Computed values

[PBE+D3(BJ)] Mg2GeSnN4 (space group Pc), -1% biaxial strain in the (001) plane: calculated smallest direct gap = 1.780 eV